Compound  Space group  Case  Method  Remark  Result
Cu2O  Pn-3m  +2.4% biaxial strain in the (001) plane, other dimensions held  RPBE  -  wavenumber of the lowest-lying optical phonon at the Brillouin zone centre (negative if imaginary) 64.40 cm⁻¹
TaWMo2S8  Pmm2  -  DFT (PBE)  -  calculated electronic band gap 0.00 eV
IrCoNi2Si4  Pm  (001) in-plane biaxial strain of -3%  GFN1-xTB (tight binding)  doubtful: it relaxed to a cell whose proportions differ from the given one's by over 8%  energy difference ΔE with respect to the unstrained lattice 15.12 meV/atom; average in-plane stress (tensile positive) -5.804 GPa
FeRuCo6Si8  R3  -  SevenNet-l3i5 (machine-learned potential)  -  compression modulus 200 GPa
HfMoN2  P3m1  -2.4% biaxial strain in (0001), no Poisson relaxation  MACE-MPA-0 (machine-learned potential)  -  energy difference ΔE with respect to the unstrained lattice 25.43 meV/atom; average in-plane stress (tensile positive) -16.72 GPa
NiMn  P4/mmm  constrained to the PtMn lattice  DFT (PBEsol)  -  DOS within ~0.4 eV of EF 0.874 states/eV per atom; maximum zone-centre phonon frequency ω_max of the modelled cell 164.5 cm⁻¹; max. atomic spin moment ms 3.567 μB
AuNi2Sn  Fm-3m  -  DFT (PBEsol)  -  ΔEf -0.15 eV atom⁻¹
Ta5Ge3  I4/mcm  -  DFT (PBEsol)  -  atomic volume 16.3 A^3/atom
rutile-type IrO2  -  -  DFT (PBEsol)  -  DOS within ~0.2 eV of EF 0.483 states/eV per atom
Ti3NbC4  P-43m  -2% axial strain in the [110] direction  DFT (PBE)  -  DOS within ~0.2 eV of EF 0.398 states/eV per atom
ordered Hf0.5Zr0.5GeO4  P2  strained +2.25% in shear between [010] and [001]  r2SCAN meta-GGA  -  avg. NN distance rNN 1.913 Å; minimum first-shell coordination distance d_min of Hf 2.015 Å; longest Hf bond length in the first coordination shell 2.186 Å
InScO3  C2/m  -  SevenNet-0 (machine-learned potential)  without LO-TO splitting  highest Γ-point phonon frequency 621 cm⁻¹